DFT results

Pt₇PdGeSi₇ (Pm, monoclinic); LDA; DOS within ~0.4 eV of EF 0.277 states/eV per atom
GeSb2S4 (R-3m), +0.5% biaxial strain in the (0001) plane; r2SCAN+rVV10; out-of-plane strain normal to (0001) -0.433 %
Hf₂Ti₃SiCN₃ (Imm2, orthorhombic), external pressure of 6 GPa; PBEsol; mean atomic volume 12 A^3/atom
Sr₂HfNbO₆ (P4/mmm, tetragonal), +2.25% [110] uniaxial strain; PBE; calculated Eg 0.0 eV
MoS₂, 2D sheet; AM05; CBM depth below vacuum 4.1 eV
HfTi₃Si₈ (Amm2, orthorhombic); WC; DOS within ~0.4 eV of EF 0.292 states/eV per atom
AlB₅P₆ (Amm2, orthorhombic); PBE+D3(BJ); cell parameter a 6.824 Å; cell length b 3.283 Å; c 17.51 Å; density 2.259 g/cm^3; mean NN distance 1.884 Å
TiPS3 (R-3), +1% biaxial strain in the (0001) plane; PBE+D3(BJ); magnetic moment 0.1 μB per atom